Computed values

Within HSE06 ΔSCF on r²SCAN+rVV10 geometries, an O atom (in C6H19HfInN3O2; bonded to Hf and In; accepting an H bond from O) of the adsorbed product of the step In-O-H* + Hf(NMe2)4 → In-O-Hf(NMe2)3* + HNMe2 (earlier: InMe3 binds at O-H and loses Me as CH4, then H2O replaces the grafted group's Me with OH, releasing CH4 (twice)) on OH-terminated α-cristobalite SiO<sub>2</sub>(101) bearing 4.9 single Si–OH groups per square nanometer (areal coverage of 0.61 per square nanometer) (remark: its lab check passed, but had no case like this; the product may have lower forms) is found to have a core-level O 1s binding energy (from the vacuum level of the adsorbate-free surface, calibrated to one measured line) of 536.04 eV and a core-level O 1s binding-energy shift (relative to the substrate's own line) of -1.91 eV. Within PBEsol ΔSCF on r²SCAN+rVV10 geometries, an O atom (in C5HF6O2; bonded to C, and to Hf of the surface) of reacted hexafluoroacetylacetone (enol) (split into C5HF6O2 (on Hf) and H (on O)) on am-HfO<sub>2</sub> with a surface OH concentration of 6.7 per nm² (areal coverage of 0.84 per square nanometer) (remark: its lab check passed, but had no case like this; one small patch, and a learned potential made the glass; other products may be lower) is found to have a core-level O 1s binding energy (from the vacuum level of the adsorbate-free surface, calibrated to one measured line) of 536.40 eV and a core-level O 1s binding-energy shift (relative to the substrate's own line) of 1.89 eV.